Computed values

Q: What does r2SCAN with HSE06 band edges give for a Bi-on-Ba antisite defect (BiBa) in monoclinic Ba$_2$BiTaO$_6$ (remark: further charges may be stable; The perfect crystal gains by a distortion that a defect or a carrier set off in another calculation, so it is probably unstable at 0 K, and these numbers are for the undistorted form)?
A: The zero-phonon transition energy for electron capture by the q = -2 defect is 1.81 eV, the Franck–Condon shift for electron capture at charge -2 is 0.86 eV, the ⟨ħω⟩ (e⁻ capture, initial q = -2) is 39 meV, the Huang–Rhys factor S (lower bound, electron capture, q = -2) is 21.9, the classical electron capture barrier ΔE$_b$ (initial charge -2) is 0.26 eV and the luminescence peak if a centre of charge -2 captures an electron radiatively is 0.95 eV.

Q: What does r2SCAN with HSE06 band edges give for Si incorporated on the vanadium sublattice (Si$_{\mathrm{V}}$) in V$_2$Te$_2$O$_9$ (P2$_1$/c) (4e site, x = 0.29, y = 0.54, z = 0.26, in the growth limit that most favours the defect)?
A: The midgap formation energy is 2.20 eV.

Q: What does r²SCAN give for a neutral Si vacancy in Ba3Si2B6O16 (P-1) (Si-rich)?
A: The formation energy without structural relaxation is 15.18 eV.

Task: estimate the r2SCAN+U result for Eu$_2$Ge$_2$Se$_5$ (P2$_1$/c).
Answer: Néel transition temperature 7.3 K, mean-field transition temperature T$_{MF}$ 11 K, Weiss temperature -7.8 K, total magnon bandwidth W$_{mag}$ 0.99 meV, maximum magnon velocity 0.38 km/s and lowest magnon propagation speed 0.31 km/s

Q: What does r2SCAN+SOC give for Ca2TiPd3As4 (P-4m2)?
A: The magnetocrystalline anisotropy K is -0.031 MJ/m³ and the magnetic anisotropy ΔE is -0.037 meV per magnetic atom.

Q: What does r²SCAN give for Ba$_2$PbB$_6$O$_{12}$ (R$\bar{3}$c) (at 300 kelvin)?
A: The 50% quantile of the κ$_L$-weighted phonon frequency distribution is 37 cm⁻¹ and the 90% quantile of the κ$_L$-weighted phonon frequency distribution is 103 cm⁻¹.

Q: What does r2SCAN+SOC give for the Ni-Pt-Sn compound Ni$_5$Pt$_6$Sn (Immm)?
A: The tin orbital moment m$_{orb}$ for S ∥ a is -0.005 μ_B and the orbital contribution to the Sn magnetic moment with spins oriented along the c axis is -0.006 μ_B.

Q: What does r2SCAN+rVV10 give for MgCd2Te3 (Cc)?
A: The square root of the a-axis mean-square displacement of Mg at 298 K is 0.144 Å, the √⟨u_b²⟩ of Mg at 298 K is 0.144 Å, the u$_{rms}$ of Mg along c at 298 K is 0.145 Å, the square root of the a-axis mean-square displacement of Cd at 298 K is 0.155 Å, the √⟨u_b²⟩ of Cd at 298 K is 0.154 Å and the u$_{rms}$ of Cd along c at 298 K is 0.155 Å.

Q: What does HSE06 give for a missing Ge atom (VGe) in stannite Ag$_2$CdGeSe$_4$?
A: The ε(2+/+) − E$_v$ is 0.43 eV and the E$_c$ − ε(2+/+) is 0.44 eV.

Q: What does r2SCAN+SOC give for yttrium iron germanide (YFe$_2$Ge$_2$) (I4/mmm)?
A: The magnetocrystalline anisotropy K is -0.74 MJ/m³ and the magnetic anisotropy ΔE is -0.19 meV per magnetic atom.

Task: estimate the r2SCAN+rVV10 result for the Ba-Au-Bi compound BaAuBi (P6$_3$/mmc).
Answer: electric field gradient V$_{zz}$ at Au 33.0 ×10²¹ V/m² and electric field gradient asymmetry η at the gold nucleus 0.00

Measurements on As (R-3m) find a C11 of 130 GPa (trigonal, single crystal, 298 K).
Task: estimate the r²SCAN result for gray As (R-3m) (remark: it relaxed far from the starting structure).
Answer: rigidity modulus μ of the isotropic aggregate 13.6 GPa and C11 115 GPa

Q: What does HSE06 with a spin-orbit shift give for monolayer Bi$_2$Te$_3$ stacked on monolayer MoS$_2$?
A: The calculated bandgap of MoS$_2$ is 2.074 eV and the calculated bandgap of Bi$_2$Te$_3$ is 0.439 eV.

Q: What does r2SCAN with HSE06 band edges give for Gd on Ba's site in hexagonal BaTiO3 (P63/mmc) (site 4f at 1/3 2/3 0.1, in the growth that favours it most) (remark: further charges may be stable; The perfect crystal gains by a distortion that a defect or a carrier set off in another calculation, so it is probably unstable at 0 K, and these numbers are for the undistorted form)?
A: The midgap formation energy is -1.19 eV.

Q: What does r2SCAN+SOC give for zirconium iron phosphide (ZrFeP) (Pnma)?
A: The μ$_{orb}$ of Fe (spins ∥ b) is 0.061 μ_B and the zirconium orbital moment m$_{orb}$ for S ∥ a is -0.006 μ_B.

Q: What does r2SCAN+rVV10 and r2SCAN give for Ca$_6$TeSe$_5$ (C2/m)?
A: The polaron mass for holes is 0.90 m₀.

Task: estimate the r²SCAN result for niobium iridium germanide (NbIrGe) (Pnma).
Answer: electric field gradient V$_{zz}$ at Ir 2.57 ×10²¹ V/m² and electric field gradient asymmetry η at the iridium nucleus 0.66

Q: What does r2SCAN+rVV10 give for the La-Pt compound La$_3$Pt$_2$ (R$\bar{3}$m)?
A: The electric field gradient V$_{zz}$ at Pt is -0.94 ×10²¹ V/m² and the electric field gradient asymmetry η at the platinum nucleus is 0.00.

Task: estimate the HSE06 result for Ni$_3$VSe$_3$S (R3m).
Answer: calculated bandgap 1.4 eV

Task: estimate the r2SCAN+SOC result for AuSb$_2$S$_2$ (P2$_1$/m) (remark: The undoped crystal's own electrons and holes change the coefficient by 10 μV/K or more up to 10²¹ per cm³ at 300 K, up to 10²¹ at 600 K and up to 10²¹ at 900 K, and the second set's often at heavier doping and lower temperature too. Those values hang on the overlap, and on giving electrons and holes the same relaxation time. r2SCAN can close a real gap. HSE06 gives these bands no gap).
Answer: thermopower of the undoped material at 600 K assuming DOS-proportional scattering 15 μV/K and thermopower of the undoped material at 900 K assuming DOS-proportional scattering 15 μV/K

Q: What does r2SCAN+rVV10 give for CePuPBr$_2$ (P3m1)?
A: The absorption cross section per unit volume of a small sphere in water from 400 to 700 nm is 11 μm²/μm³ and the absorption cross section per unit volume of a small sphere in water from 700 to 1350 nm is 13 μm²/μm³.

Task: estimate the r2SCAN+rVV10 result for orthorhombic Cu$_2$GeTe$_3$(101) covered by hexagonal CuS(0001).
Answer: ideal work of separation 0.83 J/m2 and closest atomic contact across the interface 2.35 Å

Q: What does r²SCAN give for CrMnFeGa (I-4m2)?
A: The Weiss temperature is -916 K.

Task: estimate the r²SCAN result for Yb$_3$Ge$_5$ deposited on Ge(111).
Answer: interfacial energy γ 0.53 J/m2